{"formula": "Si self-diffusion along the Σ5 (210)[001] symmetric tilt grain boundary in diamond-cubic Si", "case": "charge 0", "xc": "DD-PBE0", "remark": "not checked against measurements; a lower path may exist", "Si vacancy migration energy along [001] [eV]": 1.78, "Si vacancy migration energy along [1-20] [eV]": 1.99, "Si SIA migration energy along [001] [eV]": 0.72, "Si SIA migration energy along [1-20] [eV]": 0.73}